First-principles data

GeSi4C5 (Cm), at 4 GPa by PBE+D3(BJ) (remark: doubtful) => electron effective mass 0.30 m_0
MoCrO₆ (Amm2, No. 38), (001)-plane biaxial strain: -0.75% by r2SCAN => electron effective mass 1.00 m_0